{"formula": "hafnium(IV) silicate (HfSiO4)", "sg": "Ima2", "case": "-1% uniaxial deformation along [100]", "expt.": "unstrained HfSiO4 (amorphous): band gap = 6.0 eV", "xc": "AM05", "calculated bandgap energy [eV]": 4.90}
{"formula": "Al3 Ga2 In1 N6", "sg": "Cm", "case": "-0.5% uniaxial deformation along [001]", "xc": "HSE06@PBE", "calculated bandgap energy [eV]": 3.28}
{"formula": "N3 Nb2 Zr1", "sg": "Immm", "case": "+2.4% (100) biaxial strain, out-of-plane dimension fixed", "xc": "BLYP", "calculated bandgap energy [eV]": 0.00}
{"formula": "Ga1 In1 O6 Y2", "sg": "P-6m2", "case": "-1% uniaxial deformation along [11-20]", "xc": "PBE0@PBE", "calculated bandgap energy [eV]": 4.66}
{"formula": "ZnZrI6", "sg": "R3", "case": "+3% shear strain between [11-20] and [1-100]", "xc": "HSE06@PBE", "calculated bandgap energy [eV]": 2.41}
{"formula": "Mg1 O6 Zn5", "sg": "Cm", "case": "-1.6% (001) biaxial strain", "xc": "HSE06@PBE", "calculated bandgap energy [eV]": 2.82}
{"formula": "WZ gallium monoarsenide", "expt.": "GaAs (zincblende, F-43m): band gap = 1.43 eV", "xc": "RPBE", "remark": "doubtful: the gap is so narrow that the bands may be crossed or inverted", "calculated bandgap energy [eV]": 0.06}
{"formula": "Pb3ZrTi2O9", "sg": "P4mm", "case": "+1% uniaxial strain along [001]", "xc": "DFT (LDA)", "calculated bandgap energy [eV]": 1.46}
{"formula": "high-temperature tetragonal niobyl phosphate", "case": "input structure in space group P4/nmm", "xc": "hybrid DFT (HSE06)", "calculated bandgap energy [eV]": 4.89}
{"formula": "Ga1 N4 Sc1 Y2", "sg": "Cm", "case": "fixed Y2ScInN4 cell", "xc": "HSEsol", "remark": "doubtful: a control may not isolate what it is meant to, or may not be quite as described", "calculated bandgap energy [eV]": 1.90}
{"formula": "Cu1 Ni1", "sg": "Pmmn", "xc": "RPBE", "calculated bandgap energy [eV]": 0.00}
{"formula": "β-disodium disulfide", "case": "+3% (0001) biaxial strain", "xc": "LDA (VWN)", "calculated bandgap energy [eV]": 1.18}
{"formula": "Al1 Bi1 Fe2 O6", "sg": "R3", "xc": "hybrid DFT (HSE06)", "calculated bandgap energy [eV]": 2.71}
{"formula": "Nb1 O6 Pb2 Tl1", "sg": "Amm2", "xc": "DFT (r2SCAN)", "calculated bandgap energy [eV]": 1.63}
{"formula": "C1 Nb1 Zr2", "sg": "P6_3/mmc", "xc": "DFT-PBEsol", "calculated bandgap energy [eV]": 0.00}
{"formula": "C2 Hf1 Zr1", "sg": "P4/mmm", "case": "-4.5% uniaxial deformation along [100]", "xc": "DFT (LDA)", "calculated bandgap energy [eV]": 0.00}